{"compound": "vacancy-compensated Co-doped Pca2₁ HfO2, Co on 3.12% of cation sites and vacancies on 1.56% of O sites", "system": "stress-free, one Hf31CoO63 SQS, monodomain, 1 = long axis, 3 = polarization direction with fluorite as the nonpolar reference", "method": "DFT (PBEsol)", "remark": "not checked against measurements", "piezoelectric coefficient d33 [pm/V]": -1.8, "piezoelectric coefficient d31 [pm/V]": -2.8, "piezoelectric coefficient d32 [pm/V]": -2.3, "piezoelectric coefficient d15 [pm/V]": -2.9, "piezoelectric coefficient d24 [pm/V]": 7.5, "effective d33,f of a film clamped by its substrate, along c [pm/V]": -3.39}
{"compound": "vacancy-compensated Sm-doped Pca2₁ Hf0.5Zr0.5O2, Sm on 12.5% of cation sites and vacancies on 3.12% of O sites", "system": "stress-free, one Hf14Zr14Sm4O62 SQS, monodomain, 1 = long axis, 3 = polarization direction with fluorite as the nonpolar reference", "method": "DFT-LDA", "remark": "not checked against measurements; the polar phase is strongly distorted; functionals disagree widely", "piezoelectric coefficient d33 [pm/V]": 2.7, "effective d33,f of a film clamped by its substrate, along c [pm/V]": 2.72}
{"compound": "Hf0.25Zr0.75O2:Ge (Pca2₁, Ge on 6.25% of cation sites)", "system": "stress-free, one Zr23Hf7Ge2O64 SQS, monodomain, 1 = long axis, 3 = polarization direction with fluorite as the nonpolar reference", "method": "r2SCAN meta-GGA", "remark": "not checked against measurements", "piezoelectric coefficient d33 [pm/V]": -2.2, "piezoelectric coefficient d31 [pm/V]": -8.2, "piezoelectric coefficient d32 [pm/V]": -2.0, "piezoelectric coefficient d15 [pm/V]": -9.2, "piezoelectric coefficient d24 [pm/V]": 12.7, "effective d33,f of a film clamped by its substrate, along c [pm/V]": -4.62}
{"compound": "w-GaN with 12.5% Hf and 4.17% compensating vacancies on the cation sublattice", "system": "no applied stress, one SQS realization with cell contents Ga40Hf6N48, uniformly poled (one domain)", "method": "r2SCAN+rVV10", "remark": "this method missed its lab check", "piezoelectric coefficient d33 [pm/V]": 6.7, "piezoelectric coefficient d31 [pm/V]": -2.4, "piezoelectric coefficient d15 [pm/V]": -3.1, "effective d33,f of a film clamped by its substrate, along c [pm/V]": 4.93}